With r2SCAN, we obtain for Mg7VO8 in Fm-3m, cubic an average volume per atom of 9 Å3/atom.
Calculations on LiAgSe in F-43m, cubic with HSE06 yield a calculated energy gap of 1.2 eV.
Calculations on the (0001) surface of Mo2N in P63/mmc with r2SCAN yield an electron work function of 5.6 eV. When Mo2N (phase not stated) is measured, the work function is 5.33 eV.
With r2SCAN, we obtain for Sn(SO4)2 in P21/c a calculated lowest direct bandgap of 3.45 eV.